Simulation summary

According to DFT (r2SCAN), orthorhombic AlNi3Pd3Ti5 (Imm2) (at 3 GPa) has a longest Al bond length in the first coordination shell of 2.566 Å and a volumetric strain of -1.779 %.

At the hybrid DFT (HSE06) level, monoclinic Al2GaP3 (Cc) (-1% uniaxial strain along [100]) shows a longest Al bond length in the first coordination shell of 2.366 Å and a ⟨ε_⊥⟩ of 0.232 %.

According to DFT (r2SCAN), monoclinic AlCu5Ni2 (C2/m) (at 10 GPa) has a longest Al bond length in the first coordination shell of 2.521 Å and a volumetric strain of -5.036 %.

According to DFT (r2SCAN), orthorhombic Al3Ni3Ru2Si2 (Amm2) (+3% biaxial strain in the (001) plane) has a longest Al bond length in the first coordination shell of 3.010 Å and an ε_⊥ (normal to the (001) plane) of -2.251 %.

At the DFT (r2SCAN) level, Ag2Al (Pmmn) shows a longest Al bond length in the first coordination shell of 2.968 Å.